| crystal | system | method | remark | energy of the molecule beside the bond before it reacts (relative to the free gas and the empty glass) [eV] |
|---|---|---|---|---|
| hydrogenated amorphous silicon nitride (SiN:H) with 20% H (modelled as Si44N62H26) | reaction Si-H + HF → Si-F + H2 of one molecule with one Si-H bond, at one 1.48 Å bond picked for a low transition state, with the attacked Si bonded to H at 1.48, N at 1.71, N at 1.76 and N at 1.79 Å, and the leaving H to 1 Si | PBE0-D3(BJ) on r2SCAN+rVV10 geometries | not checked against measurements; the glass is a bond-switching model | -0.85 |
| amorphous InGaZnO4 | reaction Ga-O + H2 → Ga-H + H-O of one molecule with one Ga-O bond, at one 2.11 Å bond picked as typical, with the attacked Ga bonded to 5 O, and the leaving O to 1 Zn, 2 In and 1 Ga at angles of 98°, 110° and 139° to the bond | r2SCAN on r2SCAN+rVV10 geometries | not checked against measurements; a learned potential made the glass; the search is unsure in glasses with a metal | 0.46 |
| a-ZrSiO4 | reaction Si-O + H2O → Si-OH + H-O of one molecule with one Si-O bond, attack on Si in one SiO4 unit, breaking a representative 1.58 Å bond to the O that bridges 1 Si and 1 Zr at 140° | r2SCAN on r2SCAN+rVV10 geometries | not checked against measurements; a learned potential made the glass; other bonds change too; the search is unsure in glasses with a metal | -0.82 |
| carbon-bridged OSG (SiCOH) with bridging CH2:O = 1:3 (model Si32C16O48H32) | reaction Si-O + H2O → Si-OH + H-O of one molecule with one Si-O bond, scission of a representative 1.63 Å bond, with 2 O and 2 C around the attacked silicon and 2 Si subtending 145° at the leaving oxygen | r2SCAN+rVV10 | not checked against measurements; the glass is a bond-switching model | -0.55 |